Computed values

Calculations on perovskite-type SrHfO3 in which germanium replaces 1 of the hafnium atoms in 8 formula units (unstressed R-3 structure) with r2SCAN+rVV10 (remark: not checked against measurements; functionals give different space groups) yield a maximum O displacement from the ideal position of 0.48 Å.
Calculations on perovskite SrZrO3 with 2 substitutional Sc_Zr and 1 V_O in 8 formula units (unstressed, most stable arrangement identified, Pm space group) with r2SCAN+rVV10 (remark: not checked against measurements) yield a maximum O displacement from the ideal position of 0.48 Å.
Calculations on the Ruddlesden-Popper phase Sr5Ti4O13 with 1 Hf substituted for Ti in a cell of 2 formula units (C2, zero stress) with r2SCAN+rVV10 (remark: not checked against measurements) yield a maximum O displacement from the ideal position of 0.39 Å.